DFT results

r²SCAN-L predicts that MgHgZn<sub>2</sub>Se<sub>4</sub> in R3m, no. 160 (constrained to the MgHgZn<sub>2</sub>S<sub>4</sub> lattice) has a computed energy band gap of 1.0 eV. PET-MAD-S 1.6 (machine-learned potential) gives ZrZn<sub>7</sub> in Fm-3m, no. 225 a lowest optical-branch frequency at the BZ center (negative for an imaginary mode) of -75.36 cm-1. PET-OMAD-S (machine-learned potential) gives InAlSb2 in P-4m2 (-1% biaxial strain in the (001) plane) an E<sub>strain</sub> of 1.235 meV per atom and a mean biaxial stress (tension positive) of -0.618 GPa. HSE06 gives La<sub>2</sub>IrNi<sub>2</sub> in Immm, no. 71 a computed energy band gap of 0.0 eV. SCAN gives Ga<sub>3</sub>P<sub>2</sub>As in I-4m2, no. 119 ((001) in-plane biaxial strain of -3%, no out-of-plane cell relaxation) an E<sub>strain</sub> of 23.36 meV per atom and a mean biaxial stress (tension positive) of -6.568 GPa. optPBE-vdW predicts that Ti<sub>3</sub>GeO<sub>8</sub> in Pmmm, no. 47 has a computed energy band gap of 1.3 eV. r²SCAN+rVV10 predicts that WSTe in Cm, no. 8 has a V/N of 22 Å^3/atom. r²SCAN+rVV10 predicts that HgSnS<sub>2</sub> in P6<sub>3</sub>mc, no. 186 has a V/N of 26 Å^3/atom.